{"compound": "atomic Si adsorbed on Mo(111)", "method": "rev-vdW-DF2", "remark": "this method missed its lab check", "formation energy (against SiH4(g) and H2(g)) [eV]": -1.89}
{"compound": "a-InGaZnO (In:Ga:Zn = 10:1:1)", "system": "O atom (bonded to 3 In at 2.06 to 2.11 Å) (the lower in coupling of 2 such), defect-free, melt-quenched sample 1", "method": "HSE06 on r²SCAN geometries", "remark": "such values missed their lab check; a learned potential made the glass", "quadrupole coupling C_Q of ¹⁷O [MHz]": 5.42}
{"compound": "amorphous In-Ga oxide (In:Ga = 2:1)", "system": "In atom (bonded to 6 O at 2.14 to 2.45 Å), defect-free, quenched sample 2", "method": "DFT-r2SCAN", "remark": "such values missed their lab check, which had only other elements; a learned potential made the glass; the sign means little, as η is near 1", "quadrupole coupling C_Q of ¹¹⁵In [MHz]": -177, "field-gradient asymmetry η": 0.94}
{"compound": "gas-phase DEA reaction CHFClBr + e⁻ → CFClBr + H⁻", "method": "PBE0-D3(BJ)//ωB97X-D3(BJ)", "remark": "not checked against measurements", "thermochemical threshold energy at 0 K [eV]": 3.34}
{"compound": "t-HfO₂ (112) slab in vacuum (P42/nmc, 8 cation layers)", "system": "planes indexed using lattice constants 3.6, 3.6, 5.2 Å, surface oxygen replaced by NH, 1 on each face of the 36 Å² cell", "method": "HSE06 on r²SCAN+rVV10 geometries", "remark": "not checked against measurements; it may have no barrier to the lower form; sensitive to the arrangement of H; only metastable; the k-mesh can miss a band edge", "electron affinity (from the bulk band edge, mean of both faces) [eV]": 1.79}
{"compound": "gaseous hydroxytrimethylsilane (SiMe3(OH))", "system": "O atom (bonded to H and Si), single molecule in vacuum", "method": "RPBE ΔSCF on r²SCAN+rVV10 geometries", "core-level O 1s binding energy (from the vacuum level, calibrated to one measured line) [eV]": 538.03, "core-level O 1s binding-energy shift (relative to O bonded to 2 H in gaseous H2O) [eV]": -1.87}
{"compound": "*SiH₂I₂ → *SiH₂I + *I on NbSi₂(101̄2) (Si-terminated)", "method": "harmonic transition-state theory on rev-vdW-DF2", "remark": "this method missed its lab check on barriers; a bond is so stretched that an adsorbate may be little more than its pieces; it probably has a faster way to split", "log10 of the backward rate constant in s⁻¹ (300 °C, per site at unit coverages)": 5.3}
{"compound": "planar-constrained hexagonal h-AlN with 16.7% of the cations replaced by Sc", "system": "in-plane lattice fixed to that of wurtzite (0001) at +3% biaxial strain, one Al₄₀Sc₈N₄₈ special quasirandom structure", "method": "r²SCAN+rVV10", "remark": "the same calculation in HSE06 missed its lab check", "calculated band gap (counting any defect levels) [eV]": 2.42}
{"compound": "polar Pca2₁ phase of HfO₂ with 3.12 cat.% Y and 3.12 cat.% Nb", "system": "0 GPa, Hf₃₀YNbO₆₄ quasirandom supercell, single configuration, single domain, 1-axis on the long axis, 3-axis on the polarization vector as defined from cubic fluorite", "method": "DFT-r2SCAN", "remark": "not checked against measurements", "elastic constant C11 [GPa]": 372, "elastic constant C22 [GPa]": 410, "elastic constant C33 [GPa]": 401, "elastic constant C23 [GPa]": 131, "elastic constant C13 [GPa]": 107, "elastic constant C12 [GPa]": 142}
{"compound": "bare RuAl(110)", "system": "surface Ru atom (bonded to 6 Al and 4 Ru, and to F of the adsorbate; level with the adsorbate-free surface's top heavy atom; one of 4 alike) beside reacted NF3 (split into N (on Al and Ru) and 3 × F (on Al and Ru)), coverage 1.00 per nm²", "method": "r²SCAN on r²SCAN+rVV10 geometries", "remark": "other products may be lower", "Bader charge of Ru (ground state) [e]": -1.57, "Bader charge of Ru (with the core hole, counting its charge) [e]": -1.43, "range of the initial-state Ru 3d5/2 shifts over the like atoms (highest less lowest) [eV]": 0.07}
{"compound": "the reaction MoH2Cp2* + H* → MoH2(Cp)* + CpH* on Si-terminated hexagonal MoSi2(10-11)", "method": "optB88-vdW//rev-vdW-DF2", "remark": "the same calculation in rev-vdW-DF2 missed its lab check; DFT didn't follow the whole path", "activation barrier from the separately adsorbed reactants [eV]": 1.39}
{"compound": "wurtzite GaN", "space_group": "P63mc", "system": "interstitial Fe, charge +3, spin 5/2, about C3v symmetry, nucleus: Ga with 4 N at 1.93 to 1.99 Å, 3.87 Å from the atom with the most spin, mean of 3 alike", "method": "DFT-HSE06", "remark": "the isotropic part lacks core polarization", "isotropic ⁶⁹Ga hyperfine coupling a [MHz]": -2.37, "axial ⁶⁹Ga hyperfine coupling b (A∥ = a + 2b) [MHz]": 0.32}
{"compound": "clean surface of InGaZnO₄ in the amorphous phase", "system": "surface O atom (bonded to Ga and Zn, and to Al of the adsorbate; 1.1 Å below the adsorbate-free surface's top heavy atom) beside reacted AlEt3 (split into C4H10Al (on O) and C2H5 (on Ga)), θ = 0.86 nm⁻²", "method": "PBEsol ΔSCF on r²SCAN+rVV10 geometries", "remark": "its lab check passed, but had no case like this; one small patch, and a learned potential made the glass; other products may be lower", "core-level O 1s binding energy (from the vacuum level of the adsorbate-free surface, calibrated to one measured line) [eV]": 535.98, "core-level O 1s binding-energy shift (relative to the substrate's own line) [eV]": -0.10}
{"compound": "gaseous SiMeF", "system": "name: fluoro(methyl)silicon", "method": "ωB97M-V//ωB97X-D3(BJ)", "adiabatic electron affinity [eV]": 0.26}
{"compound": "gas-phase ion-pair formation e⁻ + SiMe3Br → SiMe3⁺ + Br⁻ + e⁻", "method": "PBE0-D3(BJ)//ωB97X-D3(BJ)", "remark": "not checked against measurements", "thermochemical threshold energy at 0 K [eV]": 7.23}
{"compound": "wurtzite GaN with Ca on 8.33% of the cation sites and Si on 8.33% of the cation sites", "system": "stress-free, one quasi-random Ga40Ca4Si4N48 cell", "method": "DFT (LDA)", "remark": "not checked against measurements", "longitudinal sound speed along c at open circuit [km/s]": 7.86}
{"compound": "gaseous SiMe", "system": "name: methylsilicon", "method": "binary-encounter-Bethe (BEB) theory on Hartree-Fock orbitals with an ωB97M-V threshold", "remark": "not checked against measurements", "total electron-impact ionization cross section at 8 eV [Å²]": 0.311, "total electron-impact ionization cross section at 10 eV [Å²]": 0.885, "total electron-impact ionization cross section at 12 eV [Å²]": 1.66, "total electron-impact ionization cross section at 15 eV [Å²]": 2.59, "total electron-impact ionization cross section at 20 eV [Å²]": 4.30, "total electron-impact ionization cross section at 30 eV [Å²]": 6.28}
{"compound": "Ru(cyclo[C(CHCH3)CHCHCHCHCH])(chd) adsorbed on Ru(10-11)", "system": "chd: 1,3-cyclohexadiene", "method": "RPBE//rev-vdW-DF2", "remark": "the same calculation in rev-vdW-DF2 missed its lab check", "formation energy (against Ru(s), CH4(g) and H2(g)) [eV]": 15.32}
{"compound": "antipolar o-Hf₀.₅Zr₀.₅O₂ (Pbca) with 6.25% Al cation substitution compensated by 1.56% vacancies on the O sublattice", "system": "+3% biaxial strain relative to the polar phase's (111) plane, lowest-energy orientation for this phase, one Hf₁₅Zr₁₅Al₂O₆₃ SQS cell", "method": "DFT (LDA)", "remark": "not checked against measurements", "calculated band gap (counting any defect levels) [eV]": 3.78}
{"compound": "a-InGaZnO (In:Ga:Zn = 3:1:1)", "system": "O atom (bonded to 3 In and 1 Ga; 2.86 Å from the defect) at interstitial H (charge -1; as H on metal; nearest metals In at 1.8 Å, In at 2.2 Å, Ga at 2.6 Å, In at 2.8 Å and In at 3.4 Å)", "method": "LAK on r²SCAN geometries", "remark": "such values missed their lab check; a learned potential made the glass; usually not the lowest form at this charge; includes a lasting rearrangement of the glass", "quadrupole coupling C_Q of ¹⁷O [MHz]": -2.90}
{"compound": "(0001) face of 4H-SiC with one hydrogen atom bonded to every surface silicon atom", "system": "etch step (*C)3SiH + Br(g) → (*C)3Si• + HBr(g) (Br• taking H), periodic slab with a lateral area of 0.98 nm²", "method": "HSE06-D3(BJ)//r²SCAN+rVV10 with a ωB97M-V cluster correction", "remark": "not checked against measurements; on the hexagonally stacked one of this polytype's two terraces; without the halogen atom's spin-orbit coupling", "adsorption energy before reaction (negative if bound) [eV]": -0.29, "reaction energy (from the separated reactants to the separated products) [eV]": 0.28}
{"compound": "Rh thermal ALD on Rh(111) with Rh(acac)3 as precursor, CH₃CH₂I as first co-reactant and H₂ as second co-reactant", "system": "doses: 10 Pa for 2 s then 100 Pa for 10 s then 100 Pa for 10 s, with 5 s purges, acac: acetylacetonate", "method": "a mean-field microkinetic model on optB88-vdW//rev-vdW-DF2 (worse than guessing on published processes)", "remark": "this model missed its lab check; the model has no sink for the precursor's carbon, so any that stays limits growth; no sign that the precursor is stable", "highest temperature of the ALD window (scanned from 50 to 400 °C) [°C]": 400}
{"compound": "a-InGaZnO (In:Ga:Zn = 2:2:1)", "system": "Ga atom (neighbours O at 1.82, 1.82 and 1.91 Å; H at 1.54 Å; nearest metal In at 3.01 Å; 1.54 Å from the defect) at interstitial H (charge -1; as H on metal; nearest metals Ga at 1.5 Å, Ga at 2.5 Å, In at 2.6 Å, In at 3.0 Å and In at 3.1 Å)", "method": "DFT-r2SCAN", "remark": "not checked against measurements; a learned potential made the glass; usually not the lowest form at this charge; includes a lasting rearrangement of the glass; without the cell's charged background, about 0.2 eV higher per unit of positive charge; with the core hole its sign may differ", "initial-state Ga 1s binding-energy shift (relative to its element's mean in the defect-free film) [eV]": 0.01, "initial-state Ga 1s binding-energy shift (relative to the same atom without the defect) [eV]": -0.28}
{"compound": "*MoO(NH)Cl₄ + *H → *MoO(NH)Cl₃ + *HCl over Mo/N-terminated β-phase Mo₂N(001)", "method": "optB88-vdW//rev-vdW-DF2", "remark": "the same calculation in rev-vdW-DF2 missed its lab check; a much lower path may exist; only an estimate, as no saddle converged; further bonds break past the saddle", "activation barrier from the separately adsorbed reactants [eV]": 2.44}